Calculated properties

r2SCAN meta-GGA gives RbNaTiO3 (space group C2/c) a formation energy of -2.67 eV per atom.
vdW-DF3-opt2 predicts that NaPSn (space group P6_3mc) has a formation energy of -0.33 eV per atom.
r²SCAN+U predicts that Li2O3V (space group C2/m) has a formation energy of -2.46 eV per atom.
r2SCAN meta-GGA predicts that LiRh2Sb (space group F-43m) has a formation energy of -0.27 eV per atom.
HSE06 hybrid DFT gives AlGaLi2O4 (space group P2/m) a formation energy of -2.43 eV per atom.
r2SCAN meta-GGA gives SSc4Se4 (space group I4/m) a formation energy of -1.98 eV per atom.
r2SCAN meta-GGA predicts that HZr (space group P4/nmm) has a formation energy of -0.40 eV per atom.
r2SCAN meta-GGA gives CuAs2Cl (space group R3m) a formation energy of -0.35 eV per atom.
r2SCAN meta-GGA gives Bi2Cs2O6Zr (space group R-3m) a formation energy of -1.99 eV per atom.
DFT (PBEsol) predicts that PbBi (space group P4/mmm) has a formation energy of 0.03 eV per atom.
r2SCAN meta-GGA predicts that Ba2NbMoO6 (space group Fm-3m) (no spin) has a formation energy of -2.87 eV per atom.
DFT (PBE) predicts that AgTe2Tl (space group R-3m) has a formation energy of -0.08 eV per atom. As measured, AgTe2Tl (phase not stated) has a formation enthalpy of -62.1 kJ/mol, or -0.161 eV/atom (298 K, EMF).
DFT-LDA gives YMgGa (space group P4/nmm) a formation energy of -0.47 eV per atom.
r2SCAN meta-GGA gives TiSi5N8 (space group I-4) a formation energy of -1.18 eV per atom.
r2SCAN meta-GGA gives Na5O16PrW4 (space group P2/m) a formation energy of -2.45 eV per atom.
r²SCAN+rVV10 gives KNaH2 (space group I41/amd) a formation energy of -0.27 eV per atom.